Calculated properties

reaction HCOOH* → CHOH* + O* on Ru(0001) precovered with 1.3 DMBD per nm², 1.59 nm² cell, dmbd: 2,3-dimethylbutadiene | harmonic transition-state theory on rev-vdW-DF2 (remark: this method missed its lab check on clean surfaces' barriers; an adsorbed state may be short-lived) | log10 k$_{b}$ (s⁻¹ per site, unit coverages) at 300 °C: 1.8
Si$_{3}$H$_{8}$* dissociation into SiH$_{3}$SiH$_{2}$SiH$_{2}$* and H* on Si-terminated NiSi$_{2}$(111) with 15.6 preadsorbed Ni atoms per nm², slab area 1.15 × 10⁻¹⁴ cm² per cell | harmonic transition-state theory on optB88-vdW//rev-vdW-DF2 (remark: the same calculation in rev-vdW-DF2 missed its lab check on clean surfaces' barriers; an adsorbate has partly split; an adsorbed state may be short-lived) | log10 k$_{b}$ (s⁻¹ per site, unit coverages) at 300 °C: 8.1
the reaction HCOOH* + Cl* → HCOO* + HCl* on Mo(321) precovered with 7.2 Cl per nm², 1.11 nm² cell | harmonic transition-state theory on optB88-vdW//rev-vdW-DF2 (remark: the same calculation in rev-vdW-DF2 missed its lab check on clean surfaces' barriers; the barrier may be too high, as the path starts above the reactants' lowest state; the layer rearranges into a higher form than its reference, and a lower one may exist) | log10 k$_{b}$ (s⁻¹ per site, unit coverages) at 300 °C: 6.0
reaction Al(Me-amd)I* → AlI* + Me-amd* on Al-terminated NiAl(100), Me-amd: N,N'-dimethylacetamidinate | harmonic transition-state theory on optB88-vdW//rev-vdW-DF2 (remark: the same calculation in rev-vdW-DF2 missed its lab check on barriers; a lower minimum than the products' lies just after the saddle) | log10 k$_{b}$ (s⁻¹ per site, unit coverages) at 300 °C: 5.8
the reaction SiH2I2* → SiH2I* + I* on Si-terminated IrSi(011) (axes b < a < c) precovered with 2.5 CH2CHCH2 per nm², 1.57 nm² cell | harmonic transition-state theory on rev-vdW-DF2 (remark: this method missed its lab check on clean surfaces' barriers; the saddle is mainly another motion than the bond's breaking) | log10 k$_{b}$ (s⁻¹ per site, unit coverages) at 300 °C: -11.2
the reaction SiH3Cl* → SiH3* + Cl* on Si-terminated PtSi(011) (axes b < a < c) precovered with 17.7 Pt per nm², 1.58 nm² cell | harmonic transition-state theory on optB88-vdW//rev-vdW-DF2 (remark: the same calculation in rev-vdW-DF2 missed its lab check on clean surfaces' barriers; a bond is so stretched that an adsorbate may be little more than its pieces; the path may rise further; only an estimate, as no saddle converged; further bonds break past the saddle) | log10 k$_{b}$ (s⁻¹ per site, unit coverages) at 300 °C: 3.2
reaction Si2H6* → 2 SiH3* on Ni-terminated δ-Ni2Si(100) (axes b < a < c) precovered with 5.7 CO per nm², slab area 1.05 × 10⁻¹⁴ cm² per cell | harmonic transition-state theory on optB88-vdW//rev-vdW-DF2 (remark: the same calculation in rev-vdW-DF2 missed its lab check on clean surfaces' barriers; the layer rearranges into a higher form than its reference, and a lower one may exist) | log10 k$_{b}$ (s⁻¹ per site, unit coverages) at 300 °C: 2.3 | log10 of the reactive sticking probability at 300 °C, assuming no blocking by the layer: 0.0
SiH$_{3}$Cl* → SiH$_{3}$* + Cl* on Co/Si-terminated CoSi(100) with 1.9 EtCp/nm² preadsorbed, slab area 1.56 × 10⁻¹⁴ cm² per cell | harmonic transition-state theory on optB88-vdW//rev-vdW-DF2 (remark: the same calculation in rev-vdW-DF2 missed its lab check on clean surfaces' barriers) | log10 k$_{b}$ (s⁻¹ per site, unit coverages) at 300 °C: 7.8 | log10 of the reactive sticking probability at 300 °C, assuming no blocking by the layer: 0.0
dissociation of adsorbed Ir(C$_{2}$H$_{4}$)$_{2}$(acac) into adsorbed Ir(C$_{2}$H$_{4}$)$_{2}$ and adsorbed acetylacetonate on the (100) surface of Ir, acac: acetylacetonate | harmonic transition-state theory on rev-vdW-DF2 (remark: this method missed its lab check on barriers; a bond is so stretched that an adsorbate may be little more than its pieces; it probably has a faster way to split; DFT didn't follow the whole path) | log10 k$_{b}$ (s⁻¹ per site, unit coverages) at 300 °C: 0.3
breakdown of SiFN(CH$_{3}$)$_{2}$ already adsorbed on Co/Si-terminated CoSi$_{2}$(110) into N(CH$_{3}$)$_{2}$* and SiF* | harmonic transition-state theory on optB88-vdW//rev-vdW-DF2 (remark: the same calculation in rev-vdW-DF2 missed its lab check on barriers) | log10 k$_{b}$ (s⁻¹ per site, unit coverages) at 300 °C: 4.6
the reaction SiH2Cl2* → SiH2Cl* + Cl* on Si-terminated TaSi2(10-12) precovered with 7.9 Br per nm², 1.53 nm² cell | harmonic transition-state theory on r²SCAN+rVV10//rev-vdW-DF2 (remark: the same calculation in rev-vdW-DF2 missed its lab check on clean surfaces' barriers; the surface itself rearranges; the layer rearranges into a lower form than its reference; the layer rearranges into a higher form than its reference, and a lower one may exist; an adsorbed state may be short-lived; the layer has a lower arrangement that the search missed; may include a further rebuilding of the surface; only an estimate, as no saddle converged) | log10 k$_{b}$ (s⁻¹ per site, unit coverages) at 300 °C: -2.1
CHC(ads) → CH(ads) + C(ads) on mixed-terminated (Al/Co) CoAl(110) | harmonic transition-state theory on rev-vdW-DF2 (remark: this method missed its lab check on barriers) | log10 k$_{b}$ (s⁻¹ per site, unit coverages) at 300 °C: -1.3
the reaction Si3H8* → SiH3SiH2* + SiH3* on Ni/Si-terminated NiSi(111) precovered with 6.9 Cl per nm², 1.16 nm² cell | harmonic transition-state theory on r²SCAN+rVV10//rev-vdW-DF2 (remark: the same calculation in rev-vdW-DF2 missed its lab check on clean surfaces' barriers) | log10 k$_{b}$ (s⁻¹ per site, unit coverages) at 300 °C: -13.2 | log10 of the reactive sticking probability at 300 °C, assuming no blocking by the layer: -19.2
Al(N(CH$_{3}$)$_{2}$)2(Cp)(a) → Al(N(CH$_{3}$)$_{2}$)2(a) + Cp(a) on aluminum-terminated Ni$_{2}$Al$_{3}$(10$\bar{1}$1) | harmonic transition-state theory on rev-vdW-DF2 (remark: this method missed its lab check on barriers) | log10 k$_{b}$ (s⁻¹ per site, unit coverages) at 300 °C: 4.5 | log10 of the reaction probability per incident gas molecule at 300 °C: 0.0
formation of RuCl(CO)$_{3}$* and CH$_{3}$CH(CH$_{2}$)CH$_{3}$* from Ru(CH$_{3}$CH(CH$_{2}$)CH$_{3}$)Cl(CO)$_{3}$* on RuAl(110) terminated by both Al and Ru atoms | harmonic transition-state theory on r²SCAN+rVV10//rev-vdW-DF2 (remark: the same calculation in rev-vdW-DF2 missed its lab check on barriers; only an estimate, as no saddle converged; the slab's lower magnetic state isn't used) | log10 k$_{b}$ (s⁻¹ per site, unit coverages) at 300 °C: -7.8
the reaction Si3H8* → SiH3SiHSiH3* + H* on Si-terminated Mo3Si(110) precovered with 14.8 F per nm², 1.35 nm² cell | harmonic transition-state theory on rev-vdW-DF2 (remark: this method missed its lab check on clean surfaces' barriers; the surface itself rearranges; the layer rearranges into a lower form than its reference; counts from the reactant's rearranged layer; may include a further rebuilding of the surface) | log10 k$_{b}$ (s⁻¹ per site, unit coverages) at 300 °C: 4.4
reaction Al(CH3)* → Al* + CH3* on Al/Ir-terminated IrAl(110) precovered with 9.8 Al per nm², slab area 1.02 × 10⁻¹⁴ cm² per cell | harmonic transition-state theory on optB88-vdW//rev-vdW-DF2 (remark: the same calculation in rev-vdW-DF2 missed its lab check on clean surfaces' barriers; the search may have missed a lower arrangement of the layer) | log10 k$_{b}$ (s⁻¹ per site, unit coverages) at 300 °C: 5.8
surface reaction hfac(ads) + H$_{2}$O$_{2}$(ads) → Hhfac(ads) + OOH(ads) on Cu(111), Hhfac: hexafluoroacetylacetone (enol), hfac: hexafluoroacetylacetonate | harmonic transition-state theory on rev-vdW-DF2 (remark: this method missed its lab check on barriers) | log10 k$_{b}$ (s⁻¹ per site, unit coverages) at 300 °C: 12.7
H-elimination step cyclo[C(CH$_{3}$)(NCH$_{3}$)N(CH$_{3}$)SiH]* → cyclo[C(CH$_{3}$)(NCH$_{3}$)N(CH$_{3}$)Si]* + H* on an Ni(111) slab | harmonic transition-state theory on rev-vdW-DF2 (remark: this method missed its lab check on barriers; a bond is so stretched that an adsorbate may be little more than its pieces; no saddle was found on the path) | log10 k$_{b}$ (s⁻¹ per site, unit coverages) at 300 °C: 8.4
surface reaction AlI$_{3}$_ads → AlI$_{2}$_ads + I_ads on RhAl(110), Al/Rh termination | harmonic transition-state theory on r²SCAN+rVV10//rev-vdW-DF2 (remark: the same calculation in rev-vdW-DF2 missed its lab check on barriers; a pose with a barely broken bond is lower; it probably has a faster way to split; no saddle, as the path falls straight to the products) | log10 k$_{b}$ (s⁻¹ per site, unit coverages) at 300 °C: 9.5
reaction Al(CH3)* + H* → Al* + CH4* on Al/Cu-terminated η2-CuAl(001) (axes b < c < a) | harmonic transition-state theory on RPBE//rev-vdW-DF2 | log10 k$_{b}$ (s⁻¹ per site, unit coverages) at 300 °C: -1.5
*AlI$_{4}$ → *AlI$_{3}$ + *I on Al$_{3}$Ti(110) (Al-terminated) | harmonic transition-state theory on optB88-vdW//rev-vdW-DF2 (remark: the same calculation in rev-vdW-DF2 missed its lab check on barriers) | log10 k$_{b}$ (s⁻¹ per site, unit coverages) at 300 °C: -0.6
the reaction CH2N* → HCN* + H* on Al-terminated θ-CuAl2(001) precovered with 8.2 N per nm², 1.46 nm² cell | harmonic transition-state theory on RPBE//rev-vdW-DF2 (remark: the surface itself rearranges; the layer rearranges into a higher form than its reference, and a lower one may exist; the layer rearranges into a lower form than its reference; the layer has a lower arrangement that the search missed; the search may have missed a lower arrangement of the layer; may include a further rebuilding of the surface) | log10 k$_{b}$ (s⁻¹ per site, unit coverages) at 300 °C: 9.2
elementary reaction Si$_{3}$H$_{8}$* → SiH$_{3}$SiH$_{2}$SiH$_{2}$* + H* on Si-terminated WSi$_{2}$(112) (tetragonal phase) at a preadsorbed Si coverage of 9.6 nm⁻², slab area 1.24 × 10⁻¹⁴ cm² per cell | harmonic transition-state theory on rev-vdW-DF2 (remark: this method missed its lab check on clean surfaces' barriers; the surface itself rearranges) | log10 k$_{b}$ (s⁻¹ per site, unit coverages) at 300 °C: 2.1
the reaction Rh(cyclo[CCHCHCHCH])* → Rh* + cyclo[CCHCHCHCH]* on Rh(100) | harmonic transition-state theory on rev-vdW-DF2 (remark: this method missed its lab check on barriers; the saddle has no imaginary mode on a rigid slab) | log10 k$_{b}$ (s⁻¹ per site, unit coverages) at 300 °C: 12.1
the reaction SiH3N(C(CH3)(NCH3))(CH3)* → Me-amd* + SiH3* on Co(0001), Me-amd: N,N'-dimethylacetamidinate | harmonic transition-state theory on RPBE//rev-vdW-DF2 (remark: it probably has a faster way to split; only an estimate, as no saddle converged; a reactant or product has no intact minimum) | log10 k$_{b}$ (s⁻¹ per site, unit coverages) at 300 °C: 3.3
the reaction Rh(C2H4)2(Cp)* → Rh(cyclo[CCHCHCHCH])(C2H4)2* + H* on Si-terminated MnP-type RhSi(011) (axes b < a < c) | harmonic transition-state theory on RPBE//rev-vdW-DF2 (remark: an adsorbate's ring lies on the surface, and has nearly left its metal) | log10 k$_{b}$ (s⁻¹ per site, unit coverages) at 300 °C: 5.5
the reaction Mo(NH)I2* → Mo(HI)NI* on Mo/N-terminated β-Mo2N(001) | harmonic transition-state theory on optB88-vdW//rev-vdW-DF2 (remark: the same calculation in rev-vdW-DF2 missed its lab check on barriers; the path's real top is probably higher; only an estimate, as no saddle converged) | log10 of the reverse rate coefficient in s⁻¹ at 300 °C: 12.4
elementary step Si$_{2}$H$_{6}$* → SiH$_{3}$SiH$_{2}$* + H* on the Si termination of tetragonal MoSi$_{2}$(112) at 16.9 nm⁻² F precoverage, slab area 1.24 × 10⁻¹⁴ cm² per cell | harmonic transition-state theory on RPBE//rev-vdW-DF2 (remark: the surface itself rearranges; the layer rearranges into a higher form than its reference, and a lower one may exist; the layer has a lower arrangement that the search missed; may include a further rebuilding of the surface) | log10 k$_{b}$ (s⁻¹ per site, unit coverages) at 300 °C: 7.8
the reaction Si2H6* → 2 SiH3* on Si-terminated NbSi2(10-12) precovered with 6.5 Br per nm², 1.53 nm² cell | harmonic transition-state theory on optB88-vdW//rev-vdW-DF2 (remark: the same calculation in rev-vdW-DF2 missed its lab check on clean surfaces' barriers; the surface itself rearranges; the layer rearranges into a higher form than its reference, and a lower one may exist; only an estimate, as no saddle converged) | log10 k$_{b}$ (s⁻¹ per site, unit coverages) at 300 °C: -2.2 | log10 of the reactive sticking probability at 300 °C, assuming no blocking by the layer: -16.8
the reaction cyclo[C(CH3)(SiI3)CHCHCHCH]* → (MeCp)* + SiI3* on Sc/Si-terminated ScSi(010) (axes c < a < b) | harmonic transition-state theory on rev-vdW-DF2 (remark: this method missed its lab check on barriers; it probably has a faster way to split; only an estimate, as no saddle converged; a reactant or product has no intact minimum) | log10 k$_{b}$ (s⁻¹ per site, unit coverages) at 300 °C: -17.3
reaction Ti(N(CH3)2)3(Cp)* → Ti(CH3NCH2)(N(CH3)2)2(Cp)* + H* on Si/Ti-terminated C54-TiSi2(131) (axes a < b < c) | harmonic transition-state theory on r²SCAN+rVV10//rev-vdW-DF2 (remark: the same calculation in rev-vdW-DF2 missed its lab check on barriers; a bond is so stretched that an adsorbate may be little more than its pieces; the barrier may be too low, as DFT didn't follow the whole path) | log10 k$_{b}$ (s⁻¹ per site, unit coverages) at 300 °C: 0.8